Calculated properties

| compound | space group | system | method | remark | result |
|---|---|---|---|---|---|
| SiO2(0001) (α-quartz, 9.7 geminal silanols/nm²) | - | F atom (bonded to Si; one of 2 alike) of intact adsorbed SiF2, surface concentration Γ = 0.70 nm⁻² | PBEsol ΔSCF on r²SCAN+rVV10 geometries | not checked against measurements | F 1s XPS chemical shift referenced to the F atom bonded to Si in the free SiF2 molecule -1.98 eV |
| HfO2 | Pca21 | defect pair of a missing oxygen atom and lanthanum substituting for hafnium, charge 0, spin 1/2, on the O site with 3 Hf at a mean 2.10 Å, about C1 symmetry, nucleus: O with 4 Hf at 2.12 to 2.24 Å, 2.17 Å from the atom with the most spin | r²SCAN on HSE06 geometries | the electron may be partly the host's own | quadrupolar coupling constant χ of oxygen-17 -1.49 MHz; spin density integrated over the atom's Voronoi cell 0.010 electrons |
| corundum (Al2O3) | - | defect pair of a missing oxygen atom and magnesium substituting for aluminum, total spin moment of 1 μB in the 0 charge state and 0 μB in the -1 charge state | r2SCAN | such values missed their lab check | free-to-bound emission linewidth at 0 K (electron capture in charge state 0) 0.76 eV; emission FWHM at 0 K for hole capture in charge state -1 0.79 eV |
| otherwise unpassivated Si(001)-(2×1) with Ge in the topmost layer | - | reaction PHC(CH3)3* → PH* + H* + CH2C(CH3)2(g) (β-hydride elimination; the group's β H atom goes to a surface Ge atom that is two bonds from its site) at the two atoms of one dimer (Ge-PHC(CH3)3 and Ge-H), 2.36 nm² supercell | rev-vdW-DF2//r²SCAN+rVV10 | not checked against measurements | reaction barrier 2.16 eV; reverse activation energy from an intermediate 1.16 eV |
| a free-standing (10-10) film of 7 cation layers cut from α (corundum, R-3c) Ga2O3 | - | indexed on a 5.0 × 5.0 × 13.4 Å cell, bare | one-shot HSE06 on r²SCAN+rVV10 orbitals and geometries | not checked against measurements; it may have no barrier to the lower form; only metastable | surface energy per unit area (mean of both faces) 1.54 J m⁻²; E − E_bulk (β, C2/m) 532.3 meV per cation |
| polar orthorhombic ZrO2 (space group 29) with a cation-site Ce fraction of 6.25% | - | ε = +3% (biaxial), (001) film, Zr30Ce2O64 SQS supercell, uniform P reversal, spacer and polar layers trading places | r²SCAN+rVV10 | - | mean displacement of the anion sublattice relative to the cation sublattice 0.466 Å; effective charge per anion over the polarization reversal path -1.81 e |
| adsorbate-free cubic-phase TaN(100) with structural distortion | - | N atom (bonded to H, C and N, and to Ta of the surface) of intact adsorbed benzotriazole, surface concentration Γ = 0.65 nm⁻² | PBEsol ΔSCF on r²SCAN+rVV10 geometries | its lab check passed, but had no case like this; the thin slab distorts; the surface is metastable, as it has a lower form; the slab is probably too thin, so it may be 0.4 eV off | N 1s core-level binding energy (CLBE, Fermi-level reference, aligned to one measured peak) 400.80 eV; N 1s CLS relative to the substrate component 2.16 eV |
| Si(SiH3)F2-H + H2O2 + NH3 reaction in water oxidizing the Si-H bond (silicon cluster model) | - | 3 additional explicit water molecules, 1 M preassociated etchant, stepwise oxidation | DLPNO-CCSD(T)/CBS//B3LYP-D4 plus ωB97M-V/SMD solvation | this method missed its lab check; the change with temperature is unreliable | log10 of the Eyring rate constant per bond (s⁻¹) at 80 °C and 1 M preassociated etchant 5.4 |
| β-Si3N4(10-10) (NH2: 4.5 nm⁻², NH: 4.5 nm⁻²) | - | band of the antisymmetric C-H stretch of CH3 bonded to N (the highest in wavenumber of 3 such; 5 modes per cell) at the reacting site after the step N-H* + Hf(NMe2)4 → N-Hf(NMe2)3* + HNMe2, 1.3 nm² surface cell | rev-vdW-DF2 | such values missed their lab check in r2SCAN+rVV10; the product may have lower forms | intensity-weighted ⟨ν̃_harm⟩ 2973 cm-1 |
| reaction W(C2H5)Cl4* + H* → WCl4* + C2H6* on the W(110) surface | - | - | harmonic transition-state theory on r²SCAN+rVV10//rev-vdW-DF2 | the same calculation in rev-vdW-DF2 missed its lab check on barriers; only an estimate, as no saddle converged | log10 k_fwd (s⁻¹ per site, unit coverages) at 200 °C -3.5; log10 k_fwd (s⁻¹ per site, unit coverages) at 300 °C -0.6; log10 k_fwd (s⁻¹ per site, unit coverages) at 400 °C 1.5; log10 of the site-normalized backward rate constant in s⁻¹ at unit coverages, 300 °C 0.2 |
| (2×2) phase of fcc-site O on Ir(111) at 1/4 ML coverage | - | O atom (bonded to C, and to Ir of the surface) of intact adsorbed Co(CO)3(NO), surface concentration Γ = 0.98 nm⁻² | r²SCAN ΔSCF on r²SCAN+rVV10 geometries | not checked against measurements; partly dissociated, with a bond stretched by over 18%; at best metastable, as a reacted form is lower | ΔBE(O 1s) vs. O bonded to C in Co(CO)3(NO)(g) (adsorbate-free surface work function Φ added) -3.73 eV; O 1s BE shift, initial-state part (adsorbate-free surface WF added, reference: O bonded to C in gas-phase Co(CO)3(NO)) -0.32 eV; electronic relaxation part of the work-function-corrected oxygen 1s XPS shift vs. O attached to C in Co(CO)3(NO) vapour (Φ of the adsorbate-free surface added) -3.41 eV |
| 2H-MoSe2 | - | vanadium substituting for molybdenum | DD-RSH-CAM | not converged with the cell's size; this method missed its lab check on levels | zero-phonon transition energy for electron capture by the q = 0 defect 1.10 eV; E_rel (e⁻ capture at q = 0) 0.01 eV; free-to-bound emission peak (radiative electron capture, initial q = 0) 1.08 eV; free-to-bound emission linewidth at room temperature (electron capture in charge state 0) 0.06 eV |